Calculated properties

| formula | space group | case | method | conduction band minimum below the vacuum level [eV] |
|---|---|---|---|---|
| As2Ge2Sr | R-3m, rhombohedral | free-standing 2D crystal, 1 monolayer | HSEsol | 3.50 |
| AgI3Pb | Cmc2_1, orthorhombic | free-standing 2D crystal, 2L | LDA | 4.06 |
| BiCsGaH | P3m1, trigonal | (11-20) surface, film thickness 9.1 Å | PBEsol | 2.63 |
| KNaPdSe2 | Cmc2_1, orthorhombic | (110) surface, film thickness 3.6 Å | HISS | 2.25 |